Simulation summary

We ran BEEF-vdW on rev-vdW-DF2 geometries on an ordered monolayer of the amine C12H27N (R-NH2 → RNH2*, R = dodecyl) on bare Ni(111) (5.5 molecules per nm², 2 per cell) (remark: not checked against measurements; uncertain by about 0.2 μB) and found that its spin moment change Δms of the FM slab on coating is -0.2 μB per molecule.
We ran transition-state theory on PBEsol with r2SCAN+rVV10's prefactor on a single Cr atom adsorbed on Cu(110) (remark: the same calculation in r2SCAN+rVV10 missed its lab check on barriers; the prefactor is assumed, and may be tenfold off) and found that its Γex per path for adatom exchange with a surface atom at 25 °C is 1.8e+07 s⁻¹, its Γex per path for adatom exchange with a surface atom at 100 °C is 1.9e+08 s⁻¹, its Γex per path for adatom exchange with a surface atom at 250 °C is 2.7e+09 s⁻¹ and its Γex per path for adatom exchange with a surface atom at 400 °C is 1.2e+10 s⁻¹.